r²SCAN+rVV10 predicts that the reaction GeH2(g) → GeH2* (addition to dangling bonds; the Ge atom bridges the two sites) at two neighbouring rebonded atoms at a step's foot (bare Si and bare Si) on clean Si(001)-(2×1) with rebonded SB steps (4.73 nm² cell) (remark: a structure isn't fully relaxed; the steps were kept buckled, though a level form with spins is lower in some methods) has a difference in zero-point energy between the product and the separated reactants (product minus reactants) of 0.15 eV.
r²SCAN+rVV10 gives the reaction O-H* + Hf(NMe2)4 → O-Hf(NMe2)3* + HNMe2 (first ligand exchange) on 4H-SiC(0001), with one OH on each top Si atom (0.98 nm² cell) (remark: on the hexagonally stacked one of this polytype's two terraces; other bonds change too) a zero-point vibrational contribution to the energy of reaction, from isolated reactants to isolated products of 0.04 eV.
r²SCAN+rVV10 predicts that the reaction La-O + HF → La-F + H-O of one molecule with one La-O bond in amorphous La₂O₃ network (at one 2.46 Å bond picked as typical, with the attacked La bonded to 7 O, and the leaving O to 4 La at angles of 104°, 106° and 135° to the bond) (remark: a learned potential made the glass; other bonds change too; the molecule falls apart with no barrier) has a ZPE-corrected minus uncorrected reaction energy (both measured from the free gas and the empty glass) of 0.11 eV.
r²SCAN+rVV10 gives the etch step *Zn + *OH + HBr(g) → *Zn-Br + H2O(g) (HBr turning OH into H2O, with its Br going to Zn) on OH-covered amorphous InGaZnO₄ (6.9 nm⁻²) (1.16 nm² cell) (remark: one patch of a glass that a learned potential made; the surface is metastable, as it has a lower form) a difference in zero-point vibrational energy between the separated products and the separated reactants of 0.06 eV.
r²SCAN+rVV10 gives the reaction O-H* + O-Sn(NMe2)3* → (O)2Sn(NMe2)2* + HNMe2 (later ligand exchange; following O-H* + Sn(NMe2)4 → O-Sn(NMe2)3* + HNMe2; the grafted Sn is bonded to one O and one OH of the surface) on hydroxylated rutile SnO2(110), with 4.7 terminal OH and 4.7 bridging OH per nm² (1.29 nm² cell) (remark: other bonds change too; sensitive to the slab's thickness) a ZPE correction to the reaction energy, with separated products as the final state of 0.01 eV.
r²SCAN+rVV10 predicts that the reaction SiH3CH3(g) → SiH2CH3* + H* (dissociative adsorption; SiH2CH3 goes to the Ge atom and H to the Si atom) at neighbouring atoms of two dimers in one row (bare Si and bare Ge) on clean Si(001) 2×1 (2.36 nm² cell) (remark: a state with two lone dangling bonds may have a lower, spin-polarized form) has a difference in zero-point energy between the product and the separated reactants (product minus reactants) of 0.04 eV.
r²SCAN+rVV10 gives the reaction O-H* + O-AlCl2* → (O)2AlCl* + HCl (later ligand exchange; following O-H* + AlCl3 → O-AlCl2* + HCl; the grafted Al is bonded to one O and one OH of the surface) on amorphous SiO2 with 4.1 OH per nm² (1.45 nm² cell) (remark: one patch of a glass that a learned potential made; other bonds change too) a ZPE correction to the reaction energy, with separated products as the final state of -0.15 eV.
r²SCAN+rVV10 gives the etch step (*N)2SiF2 + HF(g) → (*N)SiF3 + *NH (HF breaking the Si-N back bond; once the site has reacted with 1 HF) on amorphous Si₃N₄ terminated with 4.3 F atoms and 4.3 NH groups per nm² (at the Si that starts bonded to F at 1.58, F at 1.58, N at 1.72 and N at 1.74 Å, whose 1.72 Å bond breaks, 1.16 nm² cell) (remark: its edge-sharing tetrahedra may be unusually reactive; one patch of a glass that a learned potential made; one site of one small amorphous model; the surface is metastable, as it has a lower form) a ΔE_ZPE for forming the product from the separated reactants of 0.12 eV.